First-principles data

compound; symmetry; method; remark; largest atomic magnetic moment [μB]; μ_0M [T]; absolute value of the spin polarization at E_F [%]; energy gain of the FM state over the most stable alternative spin configuration [meV per magnetic atom]
orthorhombic Mn7IrO16; Cmmm; r²SCAN+U; the magnetic order is undecided; 2.76; 0.71; 92; -4